Computed values

DFT-r2SCAN predicts that YAgOTe(001) surface [P4/nmm, tetragonal] (remark: may be polar) has a surface energy of 0.7 J/m2. DFT-r2SCAN predicts that LuFe2CrO6(01-12) surface [R3, rhombohedral] has a surface energy of 1.3 J/m2. r2SCAN+rVV10 predicts that a (310) slab of BaCl2 (barium dichloride) [P42/mnm, tetragonal] (remark: perhaps lowered by a distortion) has a surface energy of 0.3 J/m2. DFT-r2SCAN predicts that Cs2Sn2Se3(201) surface [P213, cubic] (remark: perhaps lowered by a distortion) has a surface energy of 0.1 J/m2.